Within PBEsol on rescaled r²SCAN geometries, P migration by the interstitial mechanism in TiSi2 (Fddd) (at rest P takes a site of Si and pushes that atom out, with a the shortest axis and c the longest) (remark: not checked against measurements; the lowest interstitial has a host atom off its site, which may take a high barrier to reach; in the undisturbed crystal it would dissolve less, bind to vacancies more strongly and perhaps move faster; an unconverged hop may be higher) is found to have a [100] migration barrier ΔE_mig without zero-point vibrational energy (ZPVE) of 0.39 eV and a migration energy E_m along [100] including r2SCAN ZPE of 0.39 eV.